DFT results

When Ta replacing Hf (15-fold site) in Hf₅Ge₃ in P6₃/mcm (1 out of 20) is calculated with HSE06, the density of states within about 0.4 eV of the Fermi level is 0.404 states/eV per atom.

When a neutral As vacancy (next to 2 As and 1 Pd) in Ca3Pd2As4 in C2/m (36-atom cell) is calculated with r2SCAN+SOC, the density of states within about 0.4 eV of the Fermi level is 0.317 states/eV per atom.

We ran BEEF-vdW on Pd replacing Ni (next to 8 Cu and 2 Ni) in YNi₃Cu₉ in P-1 (1 out of 6) and found that its density of states within about 0.4 eV of the Fermi level is 0.486 states/eV per atom.

We ran HSE06 on Zn replacing Al (site 1 of 2) in HfZrPd₂Cu₂Al₂ in P-4m2 (1 out of 8) and found that its density of states within about 0.4 eV of the Fermi level is 0.347 states/eV per atom.

We ran r²SCAN on Mn₄Fe₂GeSi in P-4m2 (remark: doubtful) and found that its density of states within about 0.4 eV of the Fermi level is 0.458 states/eV per atom, its spin polarisation near the Fermi level is 67.05 % and its largest spin moment on one atom is 3.260 μB.

We ran mTASK on ZrNi₂Si₂ in I4/mmm and found that its density of states within about 0.4 eV of the Fermi level is 0.517 states/eV per atom.

We ran PBEsol on epsilon-iron carbide and found that its density of states within about 0.4 eV of the Fermi level is 0.833 states/eV per atom, its spin polarisation near the Fermi level is -26.95 % and its largest spin moment on one atom is 1.783 μB.

We ran r²SCAN on a neutral vacancy on the Pt sublattice in LaPt in Cmcm (simulation box of 24 atoms) and found that its density of states within about 0.4 eV of the Fermi level is 0.721 states/eV per atom.

We ran rev-vdW-DF2 on Zr replacing Hf (10-fold site) in Hf₄Ni₃P₈ in P-4m2 (Zr doping level: 12.5%) and found that its density of states within about 0.4 eV of the Fermi level is 0.426 states/eV per atom.

We ran LAK on Hf2MoPt in Fm-3m and found that its density of states within about 0.4 eV of the Fermi level is 0.328 states/eV per atom.

When In substituting for Sn in Rh3Sn in Pm-3m (1 in 8) is calculated with HSE06, the density of states within about 0.4 eV of the Fermi level is 0.564 states/eV per atom.

We ran optPBE-vdW on neutral Sc on the Mg site in ordered Mg₀.₅Zn₀.₅Sc in P4/mmm (simulation box of 32 atoms) and found that its density of states within about 0.4 eV of the Fermi level is 1.107 states/eV per atom.

We ran PBEsol on Zn substituting for Ga in Ca2GaAl2 in C2/m (1 in 6) and found that its density of states within about 0.4 eV of the Fermi level is 0.500 states/eV per atom.

When Bi replacing Te in TaWS₂Te₂ in P-6m2 (1 out of 8) is calculated with vdW-DF2, the density of states within about 0.4 eV of the Fermi level is 0.541 states/eV per atom.

We ran PBEsol on CoAg₃Al₃ in R3m and found that its density of states within about 0.4 eV of the Fermi level is 0.530 states/eV per atom, its spin polarisation near the Fermi level is -28.11 % and its largest spin moment on one atom is 0.990 μB.

We ran HISS on Ba2Ag3In6 in P-62m and found that its density of states within about 0.4 eV of the Fermi level is 0.381 states/eV per atom.

We ran HSE06+D3(BJ) on Pt2Se3 in C2/m and found that its density of states within about 0.4 eV of the Fermi level is 0.189 states/eV per atom.

We ran HSE06 on a neutral vacancy on the Ge sublattice in Sr₃AuIn₃Ge₂ in P31m (simulation box of 27 atoms) and found that its density of states within about 0.4 eV of the Fermi level is 0.220 states/eV per atom.

When Nb₈Ni₃Pt in I4mm is calculated with PBEsol, the density of states within about 0.4 eV of the Fermi level is 0.875 states/eV per atom, the highest zone-centre vibration of the computed cell is 243.6 cm⁻¹ and the energy of mixing from Nb2Pt and Nb2Ni in the P4/nmm structure is -2.840 meV/atom.

When a neutral Se vacancy (site 4 of 4) in NbWS2Se2 in P3m1 (48-atom cell) is calculated with GFN1-xTB (tight binding), the density of states within about 0.4 eV of the Fermi level is 0.579 states/eV per atom.

When a neutral vacancy on the Ag sublattice in BaSrAg₂Zn₂ in P-3m1 (simulation box of 24 atoms) is calculated with r²SCAN, the density of states within about 0.4 eV of the Fermi level is 0.656 states/eV per atom.

When Y replacing Au in delta-AuSn in P6₃/mmc (1 out of 16) is calculated with BEEF-vdW, the density of states within about 0.4 eV of the Fermi level is 0.398 states/eV per atom.

When a neutral vacancy on the F sublattice in Cs₂NaTiF₆ in Fm-3m (simulation box of 30 atoms) is calculated with r²SCAN, the density of states within about 0.4 eV of the Fermi level is 0.281 states/eV per atom, the spin polarisation near the Fermi level is 99.68 %, the net spin moment of the cell is 4 μB and the largest spin moment on one atom is 1.200 μB.

We ran BEEF-vdW on Fe₄CoPd₂Ni in I4/mmm and found that its density of states within about 0.4 eV of the Fermi level is 0.842 states/eV per atom, its spin polarisation near the Fermi level is -58.21 % and its largest spin moment on one atom is 2.751 μB.

When Li substituting for Mg in MgScZnIn in F-43m (1 in 8) is calculated with HSE06, the density of states within about 0.4 eV of the Fermi level is 0.285 states/eV per atom.

We ran r2SCAN+SOC on Sr replacing Ba (next to 2 Ag and 10 Ga) in Ba₂AgGa₃ in Fmmm (1 out of 8) and found that its density of states within about 0.4 eV of the Fermi level is 0.625 states/eV per atom.

We ran r2SCAN+SOC on CaZnIn in Pnma and found that its density of states within about 0.4 eV of the Fermi level is 0.382 states/eV per atom.

We ran HSE06 on Sc₃Fe₈Ga in Cm and found that its density of states within about 0.4 eV of the Fermi level is 0.450 states/eV per atom, its spin polarisation near the Fermi level is -33.94 % and its largest spin moment on one atom is 2.925 μB.

When As replacing Sn in SrIr₂SnSb in P4/nmm (As doping level: 12.5%) is calculated with optB88-vdW, the density of states within about 0.4 eV of the Fermi level is 0.588 states/eV per atom.

When P replacing Te (3-fold site) in Rh₅Te₈ in P-3m1 (1 out of 16) is calculated with LDA, the density of states within about 0.4 eV of the Fermi level is 0.595 states/eV per atom.

When Pt substituting for Ni in CaNi4Ga8 in C2/m (1 in 8) is calculated with r²SCAN, the density of states within about 0.4 eV of the Fermi level is 0.335 states/eV per atom.

We ran r²SCAN on a neutral Sc vacancy (next to 4 Pt, 5 Sc and 3 Sn) in Sc2PtSn in P21/m (32-atom cell) and found that its density of states within about 0.4 eV of the Fermi level is 0.378 states/eV per atom.